Simulation summary

Compound  Space group  Functional  net magnetization [μB/atom]
BiO2  I41/a, #88  r²SCAN+D4  0.00